The (100) surface plane of Sr2Ni(PO4)2 [P21/c, monoclinic] (outermost layer a half-occupied layer of Sr2O2, subsurface PO, from the bulk band edges) was studied in HSE06, where its conduction band minimum below the vacuum level equals 0.6 eV.
The (100) surface plane of ordered In0.25Al0.75Sb [P-43m, cubic] (outermost layer a half-occupied layer of InAl, subsurface 2 Sb, from the bulk band edges) was studied in r2SCAN+rVV10, where its conduction band minimum below the vacuum level equals 3.8 eV.
The (10-11) surface plane of Li2B10H10 [P6422, hexagonal] (outermost layer H (out of BH4), subsurface a half-occupied layer of H, B, LiH, BH3 (out of BH4) and B, from the bulk band edges) was studied in HSE06, where its conduction band minimum below the vacuum level equals 1.3 eV.
Within r²SCAN, the (0001) surface plane of α-B6O (outermost layer 3 B, subsurface 3 B, from the bulk band edges) is found to have a conduction band minimum below the vacuum level of 5.3 eV.
Within HSE06, the (11-1) surface plane of K4(H6TeO6)(P4O12)·2H2O [C2/c, monoclinic] (outermost layer H (out of HOP), subsurface O (out of KH2O), O (out of TeO2), KH2 (out of KH2O), 2 O (out of HO3), OP (out of HOP), a half-occupied layer of H, H, K (out of KHO) and O, from the bulk band edges) is found to have a conduction band minimum below the vacuum level of 2.2 eV.
Within r²SCAN, the (101) surface of CuCr2O4 [I41/amd] (ending in half a plane of Cr over Cu, from the bulk band edges) is found to have a conduction band minimum below the vacuum level of 3.8 eV.
Within r2SCAN+rVV10, the (133) surface plane of SeS [Fddd, orthorhombic] (outermost layer SeS, subsurface SeS and SeS, from the bulk band edges) is found to have a conduction band minimum below the vacuum level of 3.9 eV.
The (110) surface plane of SrP3 [C2/m, monoclinic] (outermost layer Sr, subsurface P, from the bulk band edges) was studied in r²SCAN, where its conduction band minimum below the vacuum level equals 3.0 eV.